Computed values

According to rev-vdW-DF2, an interstitial Cl atom in the subsurface layers of the Si/Ti-terminated Ti5Si3(0001) slab (2.1 Cl nm⁻², minimum-energy site for 2.15 Å ≤ depth ≤ 4.3 Å) has a maximum atomic displacement d_max in the host of 0.19 Å and a lattice distortion energy of the host of 0.46 eV.

According to rev-vdW-DF2, the N/Ru(10-10) penetration TS (10.1 at./nm² of adsorbed N (7 per simulation cell), path linking the weakest-bound atom's most stable surface and subsurface (to 2.15 Å depth) sites, others as surface spectators) (remark: the saddle leads to a state with another adatom moved) has a maximum displacement d_max of any host atom in response to all N in the supercell of 1.14 Å and an elastic energy stored in the cell's host lattice by all its nitrogen atoms of 3.66 eV.